Calculations on Sc₂Co₃Ni in R3̄m, No. 166 with r2SCAN meta-GGA yield a volume per atom of 13.7 A^3/atom. Calculations on LiEu₂MgH₆ in P4/mmm, No. 123 with r2SCAN meta-GGA yield a volume per atom of 11.2 A^3/atom. Calculations on SrNiSi in P2₁3, No. 198 with r2SCAN meta-GGA yield a volume per atom of 20.7 A^3/atom. Calculations on RbPaSe₃ in Pm3̄m, No. 221 with r²SCAN+rVV10 yield a volume per atom of 32.8 A^3/atom.